Relaxed structures from a DFT study of Si on P's site at the In core of the perfect 60° dislocation in InP (F-43m)

They can include metastable forms and reference structures, such as a clean host or a free molecule. Learned potentials proposed many of the starting structures, and made any amorphous part.

The defect in the dipole's cell (In288P287Si, net moment 1 μB), relaxed in r2SCAN:
576
Lattice="19.6787 -20.5315 -0.9592 23.5939 20.5315 0.4259 0 0 16.707" pbc="T T T"
P 23.927 -3.844 -0.061
In 19.053 -2.97 -0.064
In 26.341 -2.989 -0.055
P 16.707 -3.871 0.047
P 21.709 -7.252 0.124
P 29.084 -7.187 0.136
In 24.116 -6.405 0.091
P 31.542 -3.563 0.07
P 21.514 -17.53 0.21
In 23.965 -16.65 0.199
P 24.134 -14.085 0.223
In 26.578 -13.251 0.229
P 26.639 -10.667 0.192
In 21.776 -9.813 0.2
In 29.074 -9.796 0.219
In 16.907 -6.414 0.209
In 31.516 -6.216 0.198
P 11.441 -0.667 0.235
In 16.806 -16.679 0.272
P 16.951 -14.123 0.337
In 19.343 -13.238 0.263
P 19.377 -10.68 0.261
In 14.625 -9.864 0.392
P 14.558 -7.333 0.393
In 12.072 -3.12 0.431
In 34.187 -2.922 0.421
P 12.242 -10.713 0.533
In 9.82 -6.631 0.64
P 42.145 -0.463 0.586
In 37.47 0.439 0.628
P 35.011 -0.402 0.681
P 7.404 -7.332 0.763
P 9.806 -4.138 0.795
P 38.004 2.965 0.77
In 5.335 -2.932 0.913
In 33.447 4.068 0.944
In 35.856 7.301 0.89
P 33.437 6.576 1.003
P 6.001 -0.438 1.123
In 8.492 0.409 1.115
In 1.313 0.469 1.104
P 31.094 3.173 1.071
In 31.01 10.682 1.105
P 9.198 2.898 1.192
In 28.658 7.35 1.176
P 28.614 9.875 1.207
In 11.78 3.621 1.276
P 11.769 6.259 1.262
P 26.308 6.423 1.305
In 14.187 7.223 1.321
P 14.205 9.829 1.259
P 21.48 9.817 1.343
In 16.648 10.675 1.318
In 23.877 10.697 1.306
P 16.722 13.24 1.329
P 23.942 13.253 1.344
In 26.332 14.153 1.293
In 26.45 3.878 1.36
P 19.115 6.392 1.384
In 21.519 7.258 1.371
In 19.158 14.109 1.368
P 19.421 16.668 1.441
P 26.532 16.704 1.387
In 21.86 17.546 1.43
P 14.918 -0.537 1.514
P 16.858 2.962 1.451
P 24.107 2.961 1.471
In 19.27 3.831 1.476
In 17.277 0.414 1.638
P 22.161 -0.46 1.727
P 29.325 -0.42 1.719
In 24.529 0.428 1.714
P 20.279 -3.846 2.043
In 22.663 -2.987 2.003
In 31.441 0.844 2.035
P 27.667 -3.801 2.067
In 15.51 -2.996 2.123
In 30.118 -2.906 2.123
P 25.369 -7.242 2.192
In 20.488 -6.398 2.207
In 27.794 -6.377 2.208
In 20.352 -16.655 2.305
P 20.522 -14.096 2.346
In 22.936 -13.227 2.313
P 22.988 -10.662 2.29
P 30.268 -10.727 2.32
In 25.41 -9.814 2.274
P 18.108 -7.272 2.296
P 32.722 -7.179 2.301
P 17.94 -17.564 2.351
In 15.805 -13.238 2.437
In 18.188 -9.821 2.354
P 15.808 -10.698 2.473
In 13.369 -6.526 2.496
In 35.199 -6.363 2.457
P 13.242 -4.003 2.488
Si 35.378 -3.805 2.502
In 11.044 -9.92 2.639
In 37.863 -2.98 2.562
P 11.011 -7.41 2.711
P 38.587 -0.478 2.701
In 41.014 0.438 2.68
In 34.079 0.675 2.822
In 6.265 -6.457 2.866
In 8.733 -3.233 2.9
In 36.95 3.922 2.873
P 6.334 -3.918 2.987
P 34.557 3.169 3.009
P 37.012 6.451 2.964
In 32.254 7.374 3.107
P 9.432 -0.754 3.234
P 2.448 -0.424 3.191
In 4.904 0.479 3.22
P 5.472 3.003 3.249
In 29.921 4.041 3.17
P 29.865 6.552 3.25
P 32.212 9.887 3.178
In 7.977 3.805 3.275
P 8.097 6.384 3.284
In 10.559 7.195 3.334
In 27.435 10.722 3.307
In 12.994 10.752 3.331
P 13.137 2.91 3.418
P 15.455 6.392 3.43
In 25.11 7.282 3.397
P 17.86 9.816 3.42
P 25.059 9.831 3.388
In 20.277 10.68 3.432
P 27.465 13.26 3.369
In 22.769 14.121 3.441
In 13.683 0.407 3.512
P 27.646 3.011 3.453
In 15.583 3.82 3.512
In 22.899 3.844 3.547
P 22.732 6.398 3.462
In 17.884 7.249 3.464
P 20.356 13.242 3.453
P 23.011 16.677 3.518
In 25.424 17.592 3.492
P 20.517 2.969 3.584
P 18.543 -0.453 3.769
P 25.76 -0.468 3.836
In 20.921 0.429 3.781
In 28.083 0.498 3.767
P 11.461 -0.836 3.926
P 23.926 -3.845 4.117
In 19.06 -2.97 4.114
In 26.339 -2.989 4.12
P 16.716 -3.878 4.219
P 21.709 -7.253 4.302
P 29.085 -7.187 4.314
In 24.116 -6.405 4.269
P 31.545 -3.562 4.281
P 21.515 -17.529 4.388
In 16.805 -16.68 4.448
In 23.965 -16.65 4.381
P 24.134 -14.085 4.401
In 26.578 -13.25 4.408
In 19.342 -13.238 4.44
P 19.377 -10.68 4.438
P 26.639 -10.667 4.37
In 21.776 -9.813 4.378
In 29.074 -9.794 4.394
In 16.908 -6.422 4.385
In 31.517 -6.21 4.356
P 16.95 -14.124 4.515
In 14.623 -9.858 4.575
P 14.554 -7.326 4.584
In 12.04 -3.24 4.6
In 34.225 -2.886 4.577
P 12.242 -10.712 4.712
In 9.81 -6.648 4.818
P 42.147 -0.462 4.76
In 37.472 0.437 4.789
P 7.393 -7.338 4.939
P 35.002 -0.386 4.902
P 38.003 2.963 4.95
P 9.752 -4.152 4.977
In 5.355 -2.93 5.105
In 33.446 4.067 5.116
In 35.855 7.301 5.067
P 31.092 3.177 5.247
P 33.437 6.576 5.179
P 6.063 -0.437 5.3
In 1.315 0.469 5.284
In 31.005 10.676 5.282
In 8.574 0.404 5.358
P 9.22 2.906 5.366
P 11.771 6.281 5.444
In 28.657 7.348 5.351
P 14.208 9.835 5.435
P 28.61 9.873 5.382
In 11.796 3.658 5.495
In 26.449 3.878 5.535
P 26.307 6.422 5.481
In 14.194 7.231 5.506
In 21.52 7.259 5.548
P 21.482 9.819 5.519
In 16.652 10.674 5.514
In 23.879 10.699 5.484
P 16.727 13.237 5.507
P 23.946 13.255 5.521
In 19.16 14.111 5.543
In 26.337 14.156 5.473
P 16.861 2.965 5.631
P 24.106 2.961 5.648
P 19.116 6.393 5.563
P 19.416 16.672 5.6
P 26.546 16.708 5.568
In 21.858 17.547 5.618
P 14.906 -0.536 5.681
In 19.274 3.832 5.655
In 17.271 0.417 5.81
P 22.161 -0.46 5.903
P 29.317 -0.417 5.896
In 24.528 0.429 5.89
P 20.279 -3.846 6.222
In 22.663 -2.986 6.181
In 31.428 0.851 6.216
P 27.654 -3.802 6.252
In 15.499 -3.011 6.277
In 30.096 -2.904 6.289
P 25.369 -7.242 6.37
In 20.488 -6.398 6.384
In 27.794 -6.378 6.384
P 17.936 -17.569 6.527
In 20.35 -16.657 6.481
P 20.521 -14.098 6.523
In 22.936 -13.228 6.491
P 22.988 -10.663 6.468
P 30.278 -10.709 6.497
In 18.189 -9.821 6.531
In 25.41 -9.815 6.451
P 18.109 -7.271 6.474
P 32.732 -7.147 6.475
In 15.805 -13.236 6.614
In 35.212 -6.37 6.618
P 15.809 -10.696 6.652
In 13.362 -6.495 6.685
P 13.22 -3.964 6.693
P 35.392 -3.792 6.701
In 37.913 -2.996 6.733
In 11.046 -9.913 6.817
P 11.012 -7.402 6.889
P 38.571 -0.483 6.874
In 41.017 0.43 6.853
In 6.276 -6.441 7.048
In 34.061 0.713 7.012
In 36.951 3.925 7.049
In 8.763 -3.177 7.108
P 37.012 6.454 7.142
P 6.366 -3.903 7.176
P 34.552 3.194 7.195
In 29.919 4.047 7.345
In 32.255 7.377 7.282
P 9.542 -0.738 7.444
P 2.465 -0.424 7.36
In 4.93 0.472 7.397
P 5.481 3.001 7.423
P 29.866 6.557 7.426
P 32.214 9.891 7.354
In 7.987 3.807 7.456
P 8.105 6.389 7.459
In 10.565 7.21 7.521
In 27.439 10.727 7.484
In 13.008 10.766 7.506
P 27.475 13.266 7.547
P 13.146 2.86 7.589
P 27.645 3.014 7.63
P 15.455 6.382 7.609
P 22.734 6.399 7.639
In 17.883 7.239 7.647
In 25.112 7.284 7.573
P 17.867 9.806 7.605
P 25.063 9.833 7.565
In 20.282 10.677 7.61
P 20.361 13.24 7.626
In 22.775 14.119 7.619
In 13.593 0.292 7.678
In 15.566 3.803 7.69
In 22.899 3.845 7.724
P 23.019 16.675 7.696
In 25.432 17.594 7.67
P 20.517 2.97 7.762
P 18.535 -0.451 7.943
In 28.077 0.501 7.945
P 25.756 -0.467 8.015
In 20.915 0.429 7.955
P 23.923 -3.844 8.296
In 19.048 -2.969 8.286
In 26.334 -2.986 8.303
In 24.116 -6.405 8.446
P 16.703 -3.873 8.39
P 31.57 -3.559 8.442
P 26.643 -10.666 8.546
P 21.709 -7.252 8.479
P 29.09 -7.18 8.491
In 31.523 -6.212 8.54
P 21.517 -17.53 8.562
In 16.805 -16.682 8.623
In 23.971 -16.653 8.556
P 24.137 -14.086 8.577
In 26.582 -13.251 8.584
In 19.342 -13.239 8.617
P 19.377 -10.681 8.615
In 21.776 -9.813 8.554
In 29.078 -9.79 8.573
In 16.906 -6.415 8.56
P 11.436 -0.637 8.58
P 16.95 -14.126 8.691
In 14.622 -9.851 8.75
P 14.552 -7.318 8.76
In 12.059 -3.09 8.808
In 34.209 -2.884 8.768
P 12.242 -10.707 8.89
P 42.15 -0.462 8.935
In 9.82 -6.619 8.996
In 37.475 0.435 8.967
P 7.405 -7.326 9.117
P 35.001 -0.401 9.055
P 38.001 2.96 9.125
P 9.803 -4.127 9.159
In 35.856 7.306 9.245
In 5.35 -2.929 9.286
In 33.442 4.083 9.303
P 31.088 3.192 9.427
P 33.436 6.589 9.36
P 6.052 -0.445 9.488
In 8.576 0.397 9.504
In 1.327 0.467 9.453
P 9.218 2.907 9.546
In 28.658 7.353 9.528
In 31.011 10.688 9.457
P 11.775 6.27 9.617
P 14.209 9.839 9.611
P 28.615 9.879 9.559
In 11.797 3.631 9.651
In 26.448 3.88 9.713
P 19.12 6.391 9.743
P 26.309 6.425 9.658
In 14.192 7.229 9.68
In 21.522 7.258 9.726
P 21.486 9.818 9.697
In 16.648 10.686 9.68
In 23.882 10.697 9.661
P 16.725 13.266 9.679
P 23.949 13.253 9.698
In 19.172 14.101 9.719
In 26.339 14.154 9.65
P 26.545 16.704 9.747
P 16.861 2.966 9.807
P 24.106 2.963 9.825
In 19.272 3.831 9.834
P 19.406 16.663 9.786
In 21.861 17.548 9.789
P 14.931 -0.541 9.857
In 17.276 0.42 9.997
P 22.156 -0.459 10.079
P 29.32 -0.415 10.071
In 24.523 0.431 10.068
P 20.272 -3.845 10.395
P 27.674 -3.797 10.423
In 22.655 -2.985 10.356
In 31.426 0.861 10.373
P 25.373 -7.239 10.546
In 15.503 -3.003 10.466
In 30.122 -2.893 10.471
P 22.99 -10.662 10.643
In 25.413 -9.813 10.627
P 18.106 -7.27 10.649
In 20.486 -6.397 10.56
In 27.798 -6.373 10.563
P 17.936 -17.569 10.702
In 20.351 -16.657 10.656
P 20.522 -14.097 10.699
In 22.937 -13.227 10.665
P 30.278 -10.714 10.674
In 18.187 -9.82 10.707
P 32.73 -7.151 10.657
In 15.804 -13.237 10.789
P 15.808 -10.697 10.825
In 35.206 -6.379 10.807
In 13.36 -6.483 10.861
P 13.225 -3.961 10.867
P 35.393 -3.801 10.858
In 37.912 -2.991 10.92
In 11.046 -9.907 10.994
In 41.017 0.431 11.028
P 11.012 -7.397 11.066
P 38.567 -0.481 11.052
In 6.28 -6.439 11.225
In 34.052 0.694 11.181
In 36.949 3.922 11.226
In 8.772 -3.168 11.275
P 37.011 6.451 11.317
P 6.375 -3.903 11.351
P 34.554 3.178 11.363
P 2.455 -0.424 11.541
In 29.914 4.052 11.529
In 32.251 7.388 11.462
P 32.213 9.9 11.532
P 9.531 -0.726 11.628
In 4.921 0.468 11.572
P 5.479 2.998 11.602
In 7.986 3.802 11.631
P 8.105 6.386 11.637
P 29.864 6.561 11.605
In 10.568 7.201 11.692
P 25.067 9.833 11.742
In 27.443 10.727 11.662
In 13.007 10.76 11.686
P 27.479 13.266 11.725
In 13.56 0.277 11.819
P 13.141 2.854 11.757
P 27.643 3.014 11.807
P 15.453 6.381 11.783
P 22.736 6.399 11.817
In 17.878 7.245 11.818
In 25.114 7.283 11.751
P 17.862 9.817 11.774
In 20.282 10.674 11.786
P 20.362 13.238 11.806
In 22.776 14.117 11.795
In 25.427 17.593 11.846
P 20.519 2.968 11.939
In 15.559 3.798 11.863
In 22.899 3.845 11.903
P 23.01 16.674 11.871
P 18.542 -0.452 12.126
In 20.919 0.428 12.136
In 28.08 0.501 12.123
P 25.757 -0.466 12.189
P 23.923 -3.844 12.467
In 19.052 -2.97 12.466
In 26.335 -2.986 12.472
In 24.115 -6.404 12.621
P 16.71 -3.875 12.573
P 31.569 -3.559 12.623
P 21.514 -17.529 12.739
In 23.967 -16.649 12.728
P 26.643 -10.665 12.723
In 21.776 -9.812 12.73
In 29.079 -9.793 12.75
P 21.708 -7.252 12.654
P 29.09 -7.182 12.669
In 16.907 -6.416 12.738
In 31.522 -6.213 12.726
In 16.806 -16.684 12.801
P 24.136 -14.084 12.753
In 19.342 -13.238 12.793
In 26.581 -13.249 12.758
P 19.377 -10.68 12.791
P 11.42 -0.632 12.773
P 16.95 -14.127 12.866
In 14.623 -9.853 12.924
P 14.553 -7.322 12.93
In 34.209 -2.886 12.935
In 12.063 -3.085 12.975
P 12.242 -10.709 13.064
P 42.138 -0.463 13.112
In 9.82 -6.614 13.172
P 34.997 -0.401 13.228
In 37.473 0.434 13.152
P 7.407 -7.326 13.295
P 9.805 -4.123 13.332
P 38.001 2.96 13.301
In 35.855 7.305 13.42
In 5.354 -2.93 13.456
In 33.441 4.08 13.469
P 33.435 6.586 13.531
In 1.309 0.47 13.627
P 31.089 3.182 13.6
In 31.011 10.688 13.638
P 6.045 -0.444 13.669
In 8.57 0.393 13.689
P 9.213 2.903 13.727
In 28.658 7.354 13.708
P 28.616 9.879 13.739
In 11.793 3.623 13.817
P 11.774 6.264 13.793
P 26.31 6.425 13.836
P 14.208 9.835 13.79
In 23.881 10.696 13.837
In 26.339 14.153 13.825
In 26.45 3.879 13.892
P 19.117 6.39 13.913
In 14.19 7.225 13.854
In 21.52 7.257 13.902
P 21.485 9.816 13.873
In 16.647 10.684 13.857
P 16.723 13.263 13.86
P 23.948 13.252 13.875
In 19.169 14.1 13.898
P 26.547 16.703 13.919
P 14.918 -0.547 14.029
P 16.857 2.962 13.981
P 24.107 2.962 14.003
In 19.268 3.829 14.006
P 19.399 16.662 13.967
In 21.853 17.547 13.966
P 29.32 -0.416 14.246
In 17.264 0.414 14.169
In 24.529 0.43 14.246
P 22.161 -0.46 14.258
In 22.662 -2.986 14.534
P 20.277 -3.845 14.574
P 27.659 -3.801 14.591
In 15.504 -3.001 14.643
In 31.43 0.854 14.559
P 25.369 -7.242 14.721
In 20.487 -6.397 14.737
In 27.793 -6.377 14.739
In 30.102 -2.9 14.651
In 20.35 -16.658 14.833
In 22.936 -13.228 14.842
P 22.988 -10.662 14.82
In 25.41 -9.814 14.803
P 18.107 -7.269 14.827
P 32.732 -7.152 14.837
P 17.935 -17.569 14.881
P 20.521 -14.098 14.875
P 30.278 -10.716 14.851
In 18.189 -9.818 14.884
In 15.807 -13.238 14.965
P 15.81 -10.699 14.998
In 13.361 -6.496 15.03
In 35.21 -6.371 14.995
P 13.229 -3.975 15.031
P 35.385 -3.794 15.018
In 37.907 -2.996 15.112
In 11.046 -9.913 15.169
P 11.012 -7.404 15.239
P 38.567 -0.482 15.234
In 41.013 0.429 15.211
In 6.278 -6.44 15.401
In 8.772 -3.174 15.448
In 34.061 0.706 15.363
In 36.951 3.925 15.403
P 6.373 -3.904 15.525
P 34.553 3.191 15.532
P 37.013 6.454 15.492
In 32.255 7.377 15.639
P 2.436 -0.423 15.713
In 4.889 0.477 15.731
In 29.921 4.044 15.705
P 32.214 9.89 15.708
P 9.549 -0.736 15.825
P 5.472 3.001 15.776
In 7.978 3.81 15.801
P 8.102 6.39 15.813
P 29.866 6.555 15.782
In 27.44 10.727 15.839
P 13.138 2.852 15.933
In 10.567 7.2 15.865
In 25.112 7.284 15.928
P 17.863 9.805 15.944
P 25.064 9.833 15.92
In 13.007 10.761 15.865
P 27.476 13.266 15.902
In 13.578 0.286 16.003
P 27.647 3.011 15.985
In 15.56 3.797 16.038
P 15.451 6.377 15.959
P 22.734 6.398 15.993
In 17.879 7.237 15.991
In 20.279 10.675 15.961
P 20.357 13.237 15.985
In 22.771 14.117 15.969
P 23.013 16.672 16.041
In 25.423 17.592 16.013
P 20.517 2.969 16.114
In 22.898 3.845 16.079
P 18.541 -0.453 16.297
In 20.919 0.429 16.312
In 28.084 0.498 16.303
P 25.761 -0.468 16.367
